| Crystal | Space group | Case | Method | Remark | Result |
|---|---|---|---|---|---|
| Pt-Cu compound PtCu | P-6m2, hexagonal | - | PW91 | - | average DOS within approximately ±0.2 eV of the Fermi level 0.433 states/eV per atom; mean Fermi speed 7.470 10⁵ m/s |
| cadmium tin selenide CdSnSe$_2$ | P4mm, tetragonal | - | r2SCAN+rVV10 | - | average DOS within approximately ±0.2 eV of the Fermi level 0.149 states/eV per atom |
| ZrTi5 | P-6m2 | +3% uniaxial strain along [11-20], other dimensions held | PBEsol | - | average DOS within approximately ±0.2 eV of the Fermi level 1.087 states/eV per atom; strain energy E$_s$ 8.065 meV atom⁻¹; σ$_{uniaxial}$ (tensile > 0) 4.529 GPa |
| barium zirconium niobium oxide Ba$_2$ZrNbO$_6$ | P4/mmm, tetragonal | - | PBE | - | average DOS within approximately ±0.2 eV of the Fermi level 0.263 states/eV per atom |
| titanium arsenide TiAs | P6$_3$/mmc, hexagonal | -0.5% uniaxial strain along [1-100] | PBE | - | average DOS within approximately ±0.2 eV of the Fermi level 0.466 states/eV per atom; strain energy E$_s$ 0.183 meV atom⁻¹; σ$_{uniaxial}$ (tensile > 0) -0.638 GPa |
| α-Ta$_2$C | P-3m1, trigonal | +2% biaxial strain in the (0001) plane | PBE | - | average DOS within approximately ±0.2 eV of the Fermi level 0.255 states/eV per atom; mean Fermi speed 4.246 10⁵ m/s; strain energy E$_s$ 18.31 meV atom⁻¹; mean in-plane normal stress in the tension-positive convention 10.23 GPa |
| WHfTe4 | P3m1 | - | rev-vdW-DF2 | - | average DOS within approximately ±0.2 eV of the Fermi level 0.341 states/eV per atom |
| Ga1 Ge2 Sb1 Te5 | P3m1, trigonal | +1.5% biaxial strain in the (0001) plane | rVV10 | doubtful | average DOS within approximately ±0.2 eV of the Fermi level 0.286 states/eV per atom |